Simulation summary

| Formula | Symmetry | System | Theory | Result | experiment |
|---|---|---|---|---|---|
| NaBr | Pm-3m | - | AM05 | enthalpy of formation -1.45 eV per atom | NaBr (B1, Fm-3m): formation enthalpy -361.4 kJ/mol (298 K) |
| WMoO6 | - | sheet | HSE06@PBE | computed lowest direct bandgap 3.861 eV | - |
| TbTe₂ | P4/nmm | (001)-plane biaxial strain: +2.25% | PBEsol | volume 29.1 A^3/atom | - |
| WSSe | P3m1 | uniaxially strained by -0.75% along [11-20] | PET-MAD-S 1.6+D3(BJ) (machine-learned potential) | volume 19.2 A^3/atom | - |